Computed values

Within LDA, RhPt [Pm-3m] is found to have an electronic density of states near the Fermi level (within about 0.2 eV) of 1.598 states/eV per atom, an average Fermi velocity of 3.502 10⁵ m/s, a Drude plasma energy ħω_p averaged over directions of 7.894 eV and a direction-averaged ρλ of 4.697 10⁻¹⁶ Ω m².